At the r2SCAN+D4 level, MgCd3Te4 in Amm2 (remark: doubtful: it includes the strain energy of another functional's geometry) shows an energy relative to the I-42m order of 0.004 meV/atom.
According to DFT (r2SCAN), La3PtPd8 in R-3m has an energy of formation of -0.81 eV/atom.
According to hybrid DFT (HSE06), NaPbCoH6 in Cm (remark: doubtful) has a mean electron mass of 0.66 m_e.
At the DFT (PBEsol) level, Ta3Nb4C2N5 in R3m (at 4 GPa) shows a density of states within about 0.4 eV of the Fermi level of 0.386 states/eV per atom.
According to DFT (PBEsol), Y2NiPdSi in Imm2 has a volume of 18.5 Å³/atom.
At the DFT (LDA) level, Mn2Fe3Pt2Ni3 in P4/mmm (remark: doubtful) shows a net moment of 0.36 μB/atom.
At the PET-OMat-S (machine-learned potential) level, TiNbCo2Cu in Pmc21 shows a volume of 13.8 Å³/atom.
According to DFT (LDA), HfSn4S4Se6 in P3m1 (+1% biaxial strain in the (0001) plane) has an energy relative to the unstrained cell of 1.764 meV/atom and a mean in-plane stress, positive in tension of 1.313 GPa.
At the MACE-MPA-0 (machine-learned potential) level, CsCdP3O6 in R3 shows an elastic constant C44 of 17.94 GPa, a Poisson's ratio (Hill average) of 0.336, a longitudinal speed of sound in a polycrystal of 3.647 km/s, a transverse speed of sound in a polycrystal of 1.813 km/s and an elastic Debye temperature of 228.8 K.
According to vdW-DF2, RuAg7 in I4/mmm has a density of states within about 0.4 eV of the Fermi level of 0.652 states/eV per atom and a largest spin moment on one atom of 0.835 μB.
At the hybrid DFT (HSE06) level, Hf2Ni2AlAs in I-42d shows a lattice constant a of 5.837 Å, a lattice constant c of 11.74 Å, a density of 9.567 g/cm³, a mean distance to the nearest neighbour of 2.524 Å, a shortest distance from As to its first shell of neighbours of 2.515 Å and a longest distance from As to its first shell of neighbours of 2.515 Å.
According to DFT (PBEsol), P2-NaCoO2 has a volume of 9.3 Å³/atom.
According to rVV10, C2N4O4S3 in C2/c has a hole mass (harmonic mean over directions) of 3.821 m_e.
According to revTPSS, SrMn2Al9 in P6/mmm has a density of states within about 0.4 eV of the Fermi level of 0.438 states/eV per atom, a spin polarisation near the Fermi level of -32.03 % and a largest spin moment on one atom of 1.527 μB.
At the GAM level, ordered In0.875Ga0.125Sb0.625As0.375 in P3m1 (at 2 GPa) shows a volume of 33.2 Å³/atom.
At the DFT (r2SCAN) level, Nb2Rh2In in I4/mmm shows an energy of formation of -0.41 eV/atom.
At the rSCAN level, Mo2Al3 in I4/mmm (+1.2% biaxial strain in the (001) plane) shows a density of states within about 0.2 eV of the Fermi level of 0.456 states/eV per atom.
At the TM level, Pb7Si in P-4m2 shows a volume of 38.2 Å³/atom.
According to r2SCAN+D3(BJ), WVS2Se2 in P-6m2 has a density of 6.669 g/cm³, a mean distance to the nearest neighbour of 2.446 Å, a lattice constant a of 3.241 Å, a lattice constant c of 12.50 Å and a mean distance from the W site to its 6 nearest neighbours of 2.518 Å.
At the PET-MAD-S 1.6 (machine-learned potential) level, LuWF6 in Fm-3m shows a volume of 18.1 Å³/atom.
According to DFT (r2SCAN), PdSe in P6_3/mmc has a density of states within about 0.2 eV of the Fermi level of 0.488 states/eV per atom and a mean Fermi velocity of 4.447 10⁵ m/s.
According to LDA+U, PbMnWO6 in P312 (spins parallel) has a largest spin moment on one atom of 2.670 μB.
At the MGGAC level, W2Mo2CrN5 in P3m1 shows a density of states within about 0.4 eV of the Fermi level of 0.693 states/eV per atom.
According to MACE-MPA-0 (machine-learned potential), Zr3Co4Ge2Si2 in Immm (remark: without LO-TO splitting) has a top optical phonon of 409 cm-1.